DFT results

Compound; Space group; Functional; Remark; Result
Ga3Al3P2Sb4; Cm; WC; doubtful: it includes the strain energy of another functional's geometry; formation energy -0.20 eV/atom
La2NiSb; Pnma; HSE12; -; computed band gap 0.00 eV